{"formula": "Y3Cu2Zn9", "sg": "Immm", "xc": "r²SCAN", "EFG tensor eigenvalue Vzz for Cu [×10²¹ V/m²]": -2.01, "η of the EFG at Cu": 0.97, "Cu NQCC (absolute value) [MHz]": 10.7, "highest pure quadrupole resonance frequency of copper [MHz]": 6.12}